DFT results

a-InGaZnO4 (low density, 5.53 g/cc), hydroxyl's O at an O vacancy holding two H (charge +2) by HSE06 on r2SCAN geometries (remark: such values missed their lab check; a learned potential made the glass; some sites include a lasting rearrangement of the glass) -> ¹⁷O C_Q magnitude (mean of 8 sites) 5.89 MHz, smallest absolute ¹⁷O NQCC (C_Q) of 8 oxygen sites 4.03 MHz, maximum absolute nuclear quadrupole coupling constant C_Q of oxygen-17 among 8 sites 7.46 MHz, spread (1 s.d.) in the absolute value of the nuclear quadrupole coupling constant C_Q of ¹⁷O among 8 sites 1.06 MHz
fluorine-functionalized amorphous SiO2 at a coverage of 4.1 F/nm², butanethiol adsorbed, 1.45 nm² cell, gas at 10 Pa by transition-state theory on ωB97M-V//r2SCAN+rVV10 (remark: not checked against measurements; one patch of a glass that a learned potential made; the slab has a lower form) -> base-10 logarithm of the equilibrium fractional coverage of the intact adsorbate at 250 °C, without reactions -6.8
the gas-phase reaction VCp2 → VCp + Cp by a collision-limit estimate on CCSD(T)//PBE0-D3(BJ) (remark: not checked against measurements) -> log10(k∞,max/s⁻¹) at 200 °C -35.4, log10(k∞,max/s⁻¹) at 300 °C -25.7, log10(k∞,max/s⁻¹) at 400 °C -18.8
OH-terminated amorphous Al2O3 (7.2 OH nm⁻²), reaction PhCOOH → C7H5O2* + H* (by O-H scission; PhCOOH = benzoic acid), 1.11 nm² cell, gas at 10 Pa by transition-state theory on optB88-vdW//r2SCAN+rVV10 (remark: r2SCAN+rVV10 missed its lab check on sticking probabilities; includes a surface proton's move; one patch of a glass that a learned potential made; other bonds change too; the product can fall back, so it assumes a further step that takes 1 s; the slab has a lower form) -> log10 of the net rate per site in s⁻¹ at 150 °C, ignoring competing reactions 1.3, log10 of the net rate per site in s⁻¹ at 250 °C, ignoring competing reactions 1.0, log10 of the net rate per site in s⁻¹ at 350 °C, ignoring competing reactions -0.9, log10 of the net rate per site in s⁻¹ at 450 °C, ignoring competing reactions -2.8
wurtzite-structure AlN containing 4.17 at.% boron and 4.17 at.% lutetium relative to total cations, stress-free, one quasi-random Al44B2Lu2N48 cell, single domain by DFT-LDA (remark: the same calculation in r2SCAN+rVV10 missed its lab check) -> 33 component of the piezoelectric strain tensor d 6.5 pm/V, 31 component of the piezoelectric strain tensor d -2.7 pm/V, 15 component of the piezoelectric strain tensor d -3.2 pm/V, substrate-clamped piezoelectric response d33,f along c 4.64 pm/V
gaseous SiBr2I, name: dibromoiodosilyl radical by ωB97M-V//ωB97X-D3(BJ) (remark: not checked against measurements) -> vertical IP 8.38 eV, vertical electron affinity 2.29 eV, adiabatic electron affinity 3.26 eV, VDE of the anion 3.83 eV
wurtzite GaN doped with 8.33% In on the cation sites, (0001) film at -3% biaxial strain, one quasi-random Ga44In4N48 cell by DFT (PBEsol) (remark: not checked against measurements) -> ε_⊥(0) relative to c at fixed strain 9.69, clamped static relative permittivity along the c axis 11.15
AlMe2Cl adsorbed on fluorinated rutile GeO2(110), with 5.6 terminal F and 5.6 bridging F per nm², coverage 0.93 per nm², intact by r2SCAN+rVV10 (remark: the gap nearly closes, so it's sensitive to the cell and method; at best metastable, as a reacted form is lower in r2SCAN+rVV10) -> Bader charge on the adsorbate (net, positive for electron loss) 0.43 e, shift in the local vacuum level above the surface upon adsorption -0.58 eV, modulus of the adsorbate's Hirshfeld-projected spin magnetic moment 0.39 μB
Co substituting for Al at the Σ5 (210)[001] symmetric tilt grain boundary in L1_2-Al3Sc, substituting on the most open Al site, one solute atom per 1.12 nm² by DFT (r2SCAN) (remark: not checked against measurements) -> ΔE_seg from a substitutional site in bulk Al3Sc (negative = attractive) -0.93 eV
interstitial F in amorphous In-Ga-Zn oxide (In:Ga:Zn = 3:1:1), at a site where it rests at charge -1 as a fluoride ion, with F bonded to Zn at 2.13 Å, In at 2.21 Å, Ga at 2.24 Å, Fermi level at the conduction band minimum, against ½F2 by DD-PBE0 (remark: a learned potential made the glass; not checked against measurements; one site in one model) -> formation energy of the defect in the -1 charge state -3.24 eV
surface-hydroxylated m-ZrO2(-111) (4.5 OH_br/nm²), C atom (bonded to H and 2 O, and to O of the surface) of intact adsorbed HCOOH, coverage 0.75 per nm² by PBEsol ΔSCF on r2SCAN+rVV10 geometries (remark: not checked against measurements; at best metastable, as a reacted form is lower; a bond of the surface opens) -> C 1s binding energy shift vs. gaseous HCOOH (reference C bonded to H and 2 O) -2.03 eV
F-transfer step from adsorbed CF3C(O)O to the Rh(211) surface, CF3C(O)O* → CF2C(O)O* + F* by r2SCAN+rVV10//rev-vdW-DF2 (remark: the same calculation in rev-vdW-DF2 missed its lab check; the energy of spin polarization is rev-vdW-DF2's; the slab's lower magnetic state isn't used) -> activation energy from the adsorbed reactant 1.40 eV